ZB GaAs, chromium-on-gallium substitution, charge -1, spin 2, about Cs symmetry, nucleus: As with 3 Ga at 2.41 to 2.43 Å and 1 Cr at 2.51 Å, 2.51 Å from the atom with the most spin
functional: DD-PBE0 on HSE06 geometries
⁷⁵As nuclear quadrupole coupling constant: -91.5 MHz
Voronoi atomic spin population ρ: -0.003 electrons